tetragonal TaNb2Mn3 in P4/mmm, No. 123 by r²SCAN (remark: metallic, and in good metals electrons carry most of the heat) → ratio of bulk to shear moduli (K/G) 2.11, longitudinal speed of sound 6.13 km s⁻¹, shear wave velocity 3.31 km s⁻¹, Debye velocity 3.69 km s⁻¹, T_Debye 454 K, minimum lattice thermal conductivity κ_min 1.2 W/(m·K)
orthorhombic Sr3LaCu4O8 in Pmc21, No. 26 by r²SCAN → ratio of bulk to shear moduli (K/G) 2.30, longitudinal speed of sound 5.53 km s⁻¹, shear wave velocity 2.90 km s⁻¹, Debye velocity 3.24 km s⁻¹, T_Debye 402 K, minimum lattice thermal conductivity κ_min 1.1 W/(m·K)
tetragonal CuSnSbO6 in P42nm, No. 102 by r²SCAN → ratio of bulk to shear moduli (K/G) 2.01, longitudinal speed of sound 7.07 km s⁻¹, shear wave velocity 3.87 km s⁻¹, Debye velocity 4.31 km s⁻¹, T_Debye 574 K, minimum lattice thermal conductivity κ_min 1.6 W/(m·K)
rhombohedral Ba2Pd6SnAs in R-3m, No. 166 by r²SCAN (remark: metallic, and in good metals electrons carry most of the heat) → ratio of bulk to shear moduli (K/G) 4.06, longitudinal speed of sound 3.76 km s⁻¹, shear wave velocity 1.62 km s⁻¹, Debye velocity 1.83 km s⁻¹, T_Debye 191 K, minimum lattice thermal conductivity κ_min 0.48 W/(m·K)
NdRu4P12 skutterudite by r²SCAN (remark: metallic, and in good metals electrons carry most of the heat) → ratio of bulk to shear moduli (K/G) 1.58, longitudinal speed of sound 7.44 km s⁻¹, shear wave velocity 4.36 km s⁻¹, Debye velocity 4.83 km s⁻¹, T_Debye 577 K, minimum lattice thermal conductivity κ_min 1.4 W/(m·K)
orthorhombic Zr2Co2Zn in Immm, No. 71 by r²SCAN (remark: metallic, and in good metals electrons carry most of the heat) → ratio of bulk to shear moduli (K/G) 2.91, longitudinal speed of sound 5.18 km s⁻¹, shear wave velocity 2.51 km s⁻¹, Debye velocity 2.82 km s⁻¹, T_Debye 335 K, minimum lattice thermal conductivity κ_min 0.90 W/(m·K)
tetragonal Ca2RhCu3Ge4 in P-4m2, No. 115 by r²SCAN (remark: metallic, and in good metals electrons carry most of the heat) → ratio of bulk to shear moduli (K/G) 3.01, longitudinal speed of sound 4.61 km s⁻¹, shear wave velocity 2.21 km s⁻¹, Debye velocity 2.48 km s⁻¹, T_Debye 285 K, minimum lattice thermal conductivity κ_min 0.75 W/(m·K)
monoclinic celsian BaAl2Si2O8 by r²SCAN → ratio of bulk to shear moduli (K/G) 2.37, longitudinal speed of sound 6.48 km s⁻¹, shear wave velocity 3.37 km s⁻¹, Debye velocity 3.77 km s⁻¹, T_Debye 463 K, minimum lattice thermal conductivity κ_min 1.3 W/(m·K)
monoclinic Sr5CaBi4 in C2/m, No. 12 by r²SCAN+rVV10 (remark: metallic, and in good metals electrons carry most of the heat) → ratio of bulk to shear moduli (K/G) 2.26, longitudinal speed of sound 2.79 km s⁻¹, shear wave velocity 1.47 km s⁻¹, Debye velocity 1.65 km s⁻¹, T_Debye 144 K, minimum lattice thermal conductivity κ_min 0.27 W/(m·K)
SrNb2Ir2 in I4/mmm by r²SCAN (remark: metallic, and in good metals electrons carry most of the heat) → ratio of bulk to shear moduli (K/G) 2.49, longitudinal speed of sound 4.60 km s⁻¹, shear wave velocity 2.35 km s⁻¹, Debye velocity 2.63 km s⁻¹, T_Debye 283 K, minimum lattice thermal conductivity κ_min 0.67 W/(m·K)
orthorhombic ScTiCo2Sb2 in Pmn21, No. 31 by r²SCAN (remark: metallic, and in good metals electrons carry most of the heat) → ratio of bulk to shear moduli (K/G) 2.06, longitudinal speed of sound 5.47 km s⁻¹, shear wave velocity 2.97 km s⁻¹, Debye velocity 3.31 km s⁻¹, T_Debye 378 K, minimum lattice thermal conductivity κ_min 0.94 W/(m·K)
tetragonal Sr4GaAs4 in P42/nmc, No. 137 by r²SCAN+rVV10 (remark: metallic, and in good metals electrons carry most of the heat) → ratio of bulk to shear moduli (K/G) 1.96, longitudinal speed of sound 4.14 km s⁻¹, shear wave velocity 2.28 km s⁻¹, Debye velocity 2.54 km s⁻¹, T_Debye 246 K, minimum lattice thermal conductivity κ_min 0.51 W/(m·K)
rhombohedral Ca2P2S6 in R-3, No. 148 by r²SCAN+rVV10 → ratio of bulk to shear moduli (K/G) 1.66, longitudinal speed of sound 4.34 km s⁻¹, shear wave velocity 2.51 km s⁻¹, Debye velocity 2.79 km s⁻¹, T_Debye 289 K, minimum lattice thermal conductivity κ_min 0.63 W/(m·K)
triclinic V4O5F7 in P1, No. 1 by r²SCAN+U → ratio of bulk to shear moduli (K/G) 0.70, longitudinal speed of sound 5.25 km s⁻¹, shear wave velocity 3.69 km s⁻¹, Debye velocity 4.00 km s⁻¹, T_Debye 514 K, minimum lattice thermal conductivity κ_min 1.3 W/(m·K)
orthorhombic CaTi2O5 in Pmmn, No. 59 by r²SCAN → ratio of bulk to shear moduli (K/G) 1.53, longitudinal speed of sound 6.23 km s⁻¹, shear wave velocity 3.68 km s⁻¹, Debye velocity 4.08 km s⁻¹, T_Debye 519 K, minimum lattice thermal conductivity κ_min 1.4 W/(m·K)
AgPdF4 in P21/c by r²SCAN → ratio of bulk to shear moduli (K/G) 3.36, longitudinal speed of sound 3.78 km s⁻¹, shear wave velocity 1.75 km s⁻¹, Debye velocity 1.97 km s⁻¹, T_Debye 246 K, minimum lattice thermal conductivity κ_min 0.71 W/(m·K)
tetragonal Ta2Pd9Zn in P4/mmm, No. 123 by r²SCAN (remark: metallic, and in good metals electrons carry most of the heat) → ratio of bulk to shear moduli (K/G) 2.29, longitudinal speed of sound 5.00 km s⁻¹, shear wave velocity 2.63 km s⁻¹, Debye velocity 2.94 km s⁻¹, T_Debye 355 K, minimum lattice thermal conductivity κ_min 0.94 W/(m·K)
tetragonal Ag2GaBO4 in I-4, No. 82 by r²SCAN → ratio of bulk to shear moduli (K/G) 4.53, longitudinal speed of sound 5.45 km s⁻¹, shear wave velocity 2.25 km s⁻¹, Debye velocity 2.55 km s⁻¹, T_Debye 338 K, minimum lattice thermal conductivity κ_min 1.1 W/(m·K)
trigonal CoPtF6 in P-31c, No. 163 by r²SCAN+U → ratio of bulk to shear moduli (K/G) 2.07, longitudinal speed of sound 3.95 km s⁻¹, shear wave velocity 2.14 km s⁻¹, Debye velocity 2.39 km s⁻¹, T_Debye 311 K, minimum lattice thermal conductivity κ_min 0.87 W/(m·K)
orthorhombic Ag2FeSnSe4 in Pmn21, No. 31 by r²SCAN+rVV10 → ratio of bulk to shear moduli (K/G) 4.15, longitudinal speed of sound 3.52 km s⁻¹, shear wave velocity 1.50 km s⁻¹, Debye velocity 1.70 km s⁻¹, T_Debye 171 K, minimum lattice thermal conductivity κ_min 0.42 W/(m·K)
hexagonal YMg2Ga6 in P6/mmm, No. 191 by r²SCAN (remark: metallic, and in good metals electrons carry most of the heat) → ratio of bulk to shear moduli (K/G) 2.70, longitudinal speed of sound 4.14 km s⁻¹, shear wave velocity 2.06 km s⁻¹, Debye velocity 2.32 km s⁻¹, T_Debye 259 K, minimum lattice thermal conductivity κ_min 0.65 W/(m·K)
orthorhombic Zr6CuZn5 in Immm, No. 71 by r²SCAN (remark: metallic, and in good metals electrons carry most of the heat) → ratio of bulk to shear moduli (K/G) 2.72, longitudinal speed of sound 4.90 km s⁻¹, shear wave velocity 2.44 km s⁻¹, Debye velocity 2.73 km s⁻¹, T_Debye 309 K, minimum lattice thermal conductivity κ_min 0.79 W/(m·K)
CuRu2(P2O7)2 in P-1 by r²SCAN → ratio of bulk to shear moduli (K/G) 1.80, longitudinal speed of sound 5.77 km s⁻¹, shear wave velocity 3.26 km s⁻¹, Debye velocity 3.63 km s⁻¹, T_Debye 471 K, minimum lattice thermal conductivity κ_min 1.3 W/(m·K)
triclinic C24H48N2O2 in P-1, No. 2 by r²SCAN+rVV10 → ratio of bulk to shear moduli (K/G) 1.54, longitudinal speed of sound 4.36 km s⁻¹, shear wave velocity 2.57 km s⁻¹, Debye velocity 2.85 km s⁻¹, T_Debye 438 K, minimum lattice thermal conductivity κ_min 1.4 W/(m·K)